First-principles data

## HfSiO4 (F-43m), (110) surface, 8.7 Å film
RPBE results
ionisation energy: 5.80 eV

## (110) rock-salt CaSe surface (#225), 4.2 Å thick film
DFT (LDA) results
ionisation energy: 5.14 eV

## (11-20) trigonal magnesium mercury zinc oxide MgHgZn2O4 surface (#156), 6.7 Å thick film
WC results
ionisation energy: 5.36 eV

## (001) rock-salt AgCl surface (#225), 5.4 Å thick film
PW91 results
ionisation energy: 6.00 eV
measured: AgCl (Fm-3m): ionisation energy = 6 eV (photoemission threshold)

## SnGeSe2, two-dimensional structure
DFT (PBEsol) results
remark: doubtful
ionisation energy: 4.18 eV

## rutile HfO2 (P42/mnm), (001) surface, 8.0 Å film
WC results
ionisation energy: 5.19 eV

## (010) rhombohedral lead tin selenide Pb4SnSe5 surface (#166), 8.6 Å thick film
hybrid DFT (HSE06) results
ionisation energy: 4.80 eV

## Ge2PBr (Pmn21), sheet, 2 layers
DFT (LDA) results
ionisation energy: 5.50 eV